The point defect Mo(Si) in 4H-silicon carbide (4H structure, k site of the Si sublattice, defect charge +2, 1e20 defects per cm³, phonon-carrier scattering excluded, isotropic average) was studied in HSE06 (partly with r2SCAN force constants) + T-matrix and Boltzmann transport (remark: the same calculation in r2SCAN missed its lab check on dopants that give free carriers; from a small supercell, whose images affect the defect strongly), where its lattice thermal conductivity at 300 K with defect scattering from the mass difference only equals 202 W/(m K).